Simulation summary

The band of the bend of OH bonded to Si (mixed with the motion of the slab's own bonds; 9 modes per cell) on OH–Si(111) with one OH on every atop site (1.2 nm² cell) was studied in DFT (PBEsol) (remark: an idealized termination), where its intensity-weighted harmonic frequency ΣI_iω_i/ΣI_i equals 919 cm⁻¹.
B on Si's site next to Mg on Si's site in α-quartz SiO2 (P3221) (charge -1, C1 symmetry, local vibrational mode: the highest of 4) was studied in DFT (r2SCAN) (remark: its lab check passed, but had no case like this), where its vibrational frequency in the harmonic approximation equals 1381 cm⁻¹, its harmonic LVM frequency for ¹⁰B instead of ¹¹B at the defect B site equals 1420 cm⁻¹ and its harmonic vibrational frequency with ¹⁸O substituted for ¹⁶O at an O site 1.36 Å from the defect B atom equals 1368 cm⁻¹.